Computed values

HfW2N (space group P4/nmm) was studied in PBEsol, where its softest optical mode frequency at q = 0 (negative if unstable) equals 83.87 1/cm.
BaGeSi (space group P-6m2) was studied in PBEsol, where its ρ_0 × λ (∥ c) equals 30.06 10⁻¹⁶ Ω m².
Within r²SCANh, CsKCd2SPo2 (space group Cm) is found to have a theoretical lowest direct band-gap energy E_dir of 1.887 eV.
Within MS2, MoSi (space group Pm-3m) is found to have a volume of 13.9 Å^3/atom.
SrTaIr2Al (space group I-4m2) was studied in r2SCAN, where its electrical resistivity at 300 K equals 45.4 μΩ·cm.
Within HSE06, TaAlB (space group Cmcm) is found to have a DOS near E_F (about ±0.4 eV) of 0.260 states/eV per atom.
Within HSE06, HfTi3CN3 (space group Pm-3m) is found to have a theoretical bandgap of 0.00 eV.
Within evGW0@r²SCAN, HfSiO4 (space group I41/amd) is found to have a theoretical bandgap of 8.17 eV. As measured, HfSiO4 (amorphous) has a band gap of 6.0 eV.
Within LAK, Lu3TlC (space group Pm-3m) is found to have a DOS near E_F (about ±0.2 eV) of 0.086 states/eV per atom.
Within PET-OMat-S+D3(BJ) (machine-learned potential), NaLiSe (space group P4/nmm) is found to have a bulk modulus B of 34 GPa.
Within WC, hexagonal Na3Sb (space group P63/mmc) is found to have a theoretical lowest direct band-gap energy E_dir of 0.457 eV. In the lab, Na3Sb (P63/mmc) shows a band gap of 1.1 eV (α).
Within r2SCAN, HfScAu8Zn2 (space group P-1) is found to have a volume of 17.5 Å^3/atom.
BaSrCu4O6 (space group C2/m) was studied in PBEsol, where its bulk modulus B equals 100 GPa.
Zr2MoC (space group P-6m2) was studied in SevenNet-0 (machine-learned potential), where its shear modulus (VRH average) equals 30.08 GPa, its E_VRH equals 83.56 GPa, its elastic tensor component C11 equals 203.8 GPa, its elastic tensor component C12 equals 112.6 GPa, its elastic tensor component C13 equals 82.44 GPa and its elastic tensor component C33 equals 175.7 GPa.
Th3P4-type zirconium(IV) nitride (biaxially strained by -0.5% in the (110) plane) was studied in PBEsol, where its theoretical lowest direct band-gap energy E_dir equals 0.746 eV. Experimentally, unstrained Zr3N4 (cubic (c-Zr3N4), I-43d) has a band gap of 1.6 eV.
MgCd3Hg2S6 (space group P3m1) (uniaxial strain ∥ [11-20]: +1.6%, transverse dimensions constant) was studied in r2SCAN, where its softest optical mode frequency at q = 0 (negative if unstable) equals 20.98 1/cm.